| crystal | symmetry | case | functional | remark | result |
|---|---|---|---|---|---|
| zinc replacing aluminum at a Σ5 (310)[001] symmetrical tilt boundary in CsCl-structured NiAl | - | 1.29 solute atoms/nm² | DFT (r2SCAN) | - | nearest-neighbour Zn–Ni spacing (minimum) 2.45 Å; nearest-neighbour Zn–Al spacing (minimum) 2.47 Å; grain boundary expansion relative to the clean boundary, measured along the boundary normal -0.02 Å |
| H-capped silicon (100)-(2×1) surface, one H on each atom of the dimers | - | butylphosphonic acid adsorbed, supercell area of 1.18 nm² | r2SCAN+rVV10 | not checked against measurements | molecular ΔE_ads (negative for binding) -0.67 eV |
| La2O3 on HfO2 (both amorphous) | - | model's 7 O atoms bonded to two La and one Hf in the amorphous La2O3 in a stack | PBEsol on HSE06 geometries | atoms' shifts narrowly missed their lab check; one small model of the interface | mean O 1s chemical shift (initial state) from the average binding energy in the bulk-like region of the amorphous La2O3 0.34 eV; min ΔEB(O 1s, initial state) relative to the amorphous La2O3 interior mean 0.09 eV; maximum initial-state O 1s core-level shift relative to the mean line inside the amorphous La2O3 0.54 eV |
| hydroxylated α-Al2O3(0001), with 15.3 bridging OH per nm² | - | O atom (in CH3O3S; bonded to S, and to Al of the surface; accepting an H bond from O) of the adsorbed product of the step OH* + MeSO3H → O3SMe* + H2O, coverage 0.73 per nm² | r2SCAN+rVV10 | the product may have lower forms | O-S bond distance 1.52 Å; O(adsorbate)-Al(surface) bond distance 1.94 Å; d(H···A) of the H-bond accepted from O 2.26 Å; Δz above the uppermost heavy atom of the adsorbate-free surface 0.3 Å |
| amorphous mixed oxide of indium, gallium and zinc in the atomic proportions 4:1:1 | - | Zn atom (bonded to 4 O; 3.74 Å from the defect) at an O vacancy (charge 0; the missing O was bonded to 2 In, 1 Ga and 1 Zn; nearest metals Ga at 1.3 Å, In at 2.0 Å, In at 2.4 Å, Zn at 2.5 Å and In at 3.5 Å) | LAK on r2SCAN geometries | such values missed their lab check; a learned potential made the glass | ⁶⁷Zn quadrupole coupling constant (C_Q) 28.5 MHz |
| sinoite (disilicon dinitride oxide) | - | Sn dopant on a Si site, -1 charge state, S = 1/2, symmetry close to C1 | DD-PBE0 on HSE06 geometries | this charge is never the stable one | combined contribution of all nitrogen atoms to the net spin magnetisation 0.29 electrons; combined contribution of all oxygen atoms to the net spin magnetisation 0.23 electrons; combined contribution of all silicon atoms to the net spin magnetisation 0.03 electrons; combined contribution of all tin atoms to the net spin magnetisation 0.45 electrons |
| OH/H-terminated Ge(100)-(2×1) (one of each per dimer, all OH on the same side of the dimer row) | - | surface O atom (bonded to Ge, and to Mo of the adsorbate; level with the adsorbate-free surface's top heavy atom) beside the adsorbed product of the step O-H* + MoO2Cl2 → O-MoO2Cl* + HCl, surface coverage 0.78 nm⁻² | HSE06 ΔSCF on r2SCAN+rVV10 geometries | its lab check passed, but had no case like this; the product may have lower forms | O 1s XPS peak position on a binding-energy scale zeroed at the adsorbate-free surface's vacuum level and calibrated with one measured line 535.67 eV |
| CH3C(CH2)N* dissociation to CH2C(CH2)N* + H* on the NiSi(111) surface exposing both Ni and Si | - | - | r2SCAN+rVV10//rev-vdW-DF2 | the same calculation in rev-vdW-DF2 missed its lab check | reaction barrier measured from the adsorbed reactant 1.15 eV |
| 4H-SiC | P63mc | Nb on Si's site, on the quasi-cubic site of Si, net spin 0 μB at charge +1 and 1 μB at charge 0 | DD-r2SCAN | - | ε(+1/0) − Ev 2.22 eV; Ec − ε(+1/0) 1.28 eV |
| zinc oxide | - | H at an interstitial site, charge +1, C3v symmetry, local vibrational mode: the 3rd highest of 3, mostly of atoms other than the defect's H, in a phonon gap | DFT (r2SCAN) | its lab check passed, but had no case like this | Δω_harm (H→D at the defect) -6.4 cm⁻¹; harmonic H/D frequency ratio with the defect's H replaced by D 1.019; harmonic isotopic shift on replacing ¹⁶O with ¹⁸O at a site 0.97 Å from the defect's H -12.9 cm⁻¹ |
| the gas-phase dissociative electron attachment e⁻ + SiH(OMe) → SiH + OCH3⁻ | - | - | PBE0-D3(BJ)//ωB97X-D3(BJ) | not checked against measurements | thermochemical threshold at 0 K 3.04 eV |
| uncovered (111) face of rhodium | - | surface Rh atom (bonded to 9 Rh, and to O of the adsorbate; 0.1 Å above the adsorbate-free surface's top heavy atom; one of 3 alike) beside the adsorbed product of the step OH* → O* + H* (earlier: OH is adsorbed alone), surface coverage 1.01 nm⁻² | RPBE ΔSCF on r2SCAN+rVV10 geometries | the product may have lower forms | Rh 3d5/2 core-level binding energy relative to EF (calibrated against one experimental peak) 307.10 eV; ΔBE(Rh 3d5/2) vs. the substrate peak -0.12 eV |
| Cl on O's site in amorphous In-Zn oxide (In:Zn = 5:1) | - | at an O site originally bonded to In at 2.04 Å, In at 2.11 Å, In at 2.15 Å, Fermi level at the conduction band minimum, against ½Cl2 and ½O2 | HSE06 (relaxed in HSE06) | a learned potential made the glass; not checked against measurements; one site in one model | defect formation energy, q = +1 0.81 eV |
| cobalt disilicide | Fm-3m, No. 225 | fluorite structure, uniaxial tension along [110], all other stress components relaxed | RPBE | - | true tensile stress at 13.8% strain 23.1 GPa |
| freestanding (101)-oriented tetragonal Hf0.5Zr0.5O2 (P42/nmc) thin film with a thickness of 5 cation layers | - | indexing cell: 3.6 × 3.6 × 5.2 Å, cation order: alternating Hf/Zr planes, HCl coverage: 1 per 45 Å² cell on each face | one-shot HSE06 on r2SCAN+rVV10 orbitals and geometries | not checked against measurements; sensitive to the arrangement of H | ionisation potential shift relative to the clean slab (measured from the bulk valence band maximum, averaged over the two faces) 0.50 eV |
| clean monoclinic HfO2(001) slab | - | O atom (bonded to H and C, and to Hf of the surface; donating an H bond to O) of intact adsorbed acetylacetone (enol), surface coverage 0.95 nm⁻² | r2SCAN on r2SCAN+rVV10 geometries | the surface is metastable, as it has a lower form; at best metastable, as a reacted form is lower; a bond of the surface opens | Bader effective charge of oxygen in the ground state -1.19 e; Q_Bader of O (final state, incl. core-hole charge) -0.77 e; adsorbate Bader electron gain in the core-hole state (overstates charge transfer) 0.24 |
| bixbyite indium oxide | - | P dopant on an In site, C2 site of the In sublattice, net charge +2, 1x10^20 defects per cm^3, ignoring scattering by free electrons and holes | HSE06 (partly with r2SCAN force constants) + T-matrix and Boltzmann transport | the same calculation in r2SCAN missed its lab check on dopants that give free carriers | avg. phonon-defect scattering rate (ΔM only, f = 0.5 THz) 0.0076 ns⁻¹; avg. phonon-defect scattering rate (ΔM only, f = 1 THz) 0.11 ns⁻¹; avg. phonon-defect scattering rate (ΔM only, f = 1.5 THz) 0.55 ns⁻¹; avg. phonon-defect scattering rate (ΔM only, f = 2 THz) 1.6 ns⁻¹; avg. phonon-defect scattering rate (ΔM only, f = 3 THz) 8.3 ns⁻¹; avg. phonon-defect scattering rate (ΔM only, f = 4 THz) 30 ns⁻¹ |
| surface step CH2CHC(O)CHCHCCH* + O* → CHCHC(O)CHCHCCH* + OH* on the (110) face of molybdenum | - | - | rev-vdW-DF2 | - | carbon-hydrogen distance in the activated complex (bond being broken) 1.57 Å; dTS(H-O), forming bond 1.20 Å; magnitude of the imaginary frequency at the transition state in the rigid-slab approximation 1355 cm⁻¹; net Bader charge of the adsorbate at the transition state -3.38 e; ΔZPE‡ (forward) -0.12 eV |
| gas-phase reaction PBr3 + H2O → PBr2(OH) + HBr | - | - | CCSD(T)//PBE0-D3(BJ) | not checked against measurements | reaction enthalpy ΔHr at T = 298 K -15.0 kJ/mol |
| an O vacancy near the interface of HfO2/SiO2 on Si(001) | - | 0.1 Å into the amorphous SiO2 from interface 3, the second interface of SiO2 with HfO2, total charge +1, reaction: H in the O vacancy → the vacancy + H on a nearby anion | hybrid DFT (HSE06) | one path at one site in one model; not checked against measurements | forward energy barrier 2.10 eV; reverse barrier 0.20 eV; energy of the final state relative to the initial state 1.90 eV |
| single gas-phase pair of neutral Ne and Ga atoms | - | pair energy minus the sum of the isolated-atom energies, lowest state found | scalar-relativistic ωB97M-V | not checked against measurements | energy relative to the separated atoms at R = 0.45 Å 843.0 eV; energy relative to the separated atoms at R = 0.5 Å 619.0 eV; energy relative to the separated atoms at R = 0.6 Å 355.4 eV; energy relative to the separated atoms at R = 0.7 Å 218.3 eV; energy relative to the separated atoms at R = 0.8 Å 134.9 eV; energy relative to the separated atoms at R = 0.9 Å 81.38 eV |
| reaction C6H6* → cyclo[CCHCHCHCHCH]* + H* on Si-terminated TiSi(210) (axes b < c < a) | - | - | RPBE//rev-vdW-DF2 | - | energy of the activated complex relative to the reactant in the gas phase 1.34 eV |
| normal In-O bond near the interface of a-Al2O3 on a-In3GaZn2O8 | - | 3.3 Å into the amorphous In3GaZn2O8 from interface 2, total charge 0, reaction: among the atoms of In-O + HF, a step that breaks Zn-O and O-H and forms Zn-O, Zn-O and O-H | RPBE | one path at one site in one model; not checked against measurements | energy of the initial state with respect to the neutral site plus free HF -0.05 eV; energy of the reaction-path end point relative to the neutral site and HF at infinite separation -0.22 eV |
| the reaction CF2O* → CF2* + O* on Ir(111) | - | - | RPBE//rev-vdW-DF2 | - | energy of the activated complex relative to the reactant in the gas phase 1.20 eV |
| amorphous In-Ga-Zn oxide (In:Ga:Zn = 4:2:3) | - | Ga atom (bonded to 4 O; 2.79 Å from the defect) at interstitial H (charge -1; as H on metal; nearest metals In at 1.8 Å, In at 2.0 Å, Ga at 2.8 Å, Zn at 3.3 Å and Zn at 3.4 Å) | DFT (r2SCAN) | not checked against measurements; a learned potential made the glass; usually not the lowest form at this charge; includes a lasting rearrangement of the glass; without the cell's charged background, about 0.2 eV higher per unit of positive charge; with the core hole its sign may differ | Ga 1s binding energy shift without final-state effects, relative to the Ga average in the defect-free film 0.14 eV; initial-state Ga 1s core-level binding energy shift relative to the same atom in the defect-free structure -0.02 eV |
| gas-phase reaction e + GeCl2(C2H4) → GeCl(C2H4) + Cl⁺ + 2e | - | - | CCSD(T)//ωB97X-D3(BJ) | not checked against measurements | thermochemical threshold at 0 K 16.55 eV |
| single Cl-for-O substitution in an amorphous oxide with cation composition In:Ga:Zn = 2:2:1 | - | Fermi energy set to the CBM, with respect to ½Cl2 and ½O2 | DFT (r2SCAN) | a learned potential made the glass; not checked against measurements | root-mean-square deviation of the formation energy from its site average, charge +1 0.72 eV |
| gallium arsenide | - | complex formed by an O dopant on an As site and H at an interstitial site, charge 0, atom: Ga with 1 O at 1.99 Å and 3 As at 2.44 to 2.52 Å, 2.0 Å from the defect | r2SCAN ΔSCF | such values missed their lab check, which had only other elements; one k-point can split like atoms by about 0.3 eV | initial-state Ga 2p binding-energy shift with respect to the pristine crystal 0.20 eV; ΔEB(Ga 2p) due to final-state effects (vs. the pristine host) 0.19 eV |
| Cu_2 cluster on the clean TiN(100) surface | - | lowest total energy among the structures sampled, no cluster-surface reaction | RPBE | the same calculation in r2SCAN+rVV10 missed its lab check | per-atom dissociation energy of the supported cluster into isolated adatoms 0.37 eV; single-atom removal energy, referenced to an isolated adatom on the surface 0.74 eV; energy per atom relative to the bulk metal 1.37 eV; Eb = (E_slab + n E_atom − E_cluster/slab)/n 1.67 eV |
| ZnInGaO4 | R3m | K on In's site | DD-RSH-CAM | - | no-phonon line energy for electron trapping by the defect in charge state -1 2.06 eV; lattice relaxation energy for electron capture by the -1 charge state 1.21 eV; average phonon energy ⟨ħω⟩ for electron trapping at a defect of charge -1 43 meV; HR factor S, lower limit (e⁻ capture, charge state -1) 28.4; classical nonradiative multiphonon (NMP) barrier for electron capture in charge state -1 0.15 eV; emission peak energy for radiative electron capture in charge state -1 0.86 eV |
| gaseous SiH3N(CH3)2 | - | 10 Pa partial pressure, N2 buffer gas at 100 Pa | unimolecular rate theory on CCSD(T)//PBE0-D3(BJ) | the same calculation in ωB97M-V missed its lab check on main-group rates | log₁₀ of the overall single-step unimolecular decomposition rate (s⁻¹) at 100 °C -22.7; log₁₀ of the overall single-step unimolecular decomposition rate (s⁻¹) at 200 °C -15.0; log₁₀ of the overall single-step unimolecular decomposition rate (s⁻¹) at 300 °C -10.0; log₁₀ of the overall single-step unimolecular decomposition rate (s⁻¹) at 400 °C -6.5; temperature needed for one-step unimolecular decomposition at a total rate of 0.01 s⁻¹ 580 °C |
| an N dangling bond (backed by two Si) near the interface of Si3N4 on Si(001) | - | 0.1 Å into the Si from interface 2, total charge +1, reaction: N-H → bare N + H in a nearby bond | HISS | one path at one site in one model; not checked against measurements | energy of the transition state relative to the neutral passivated site alone and a hole at the valence edge of Si 3.04 eV |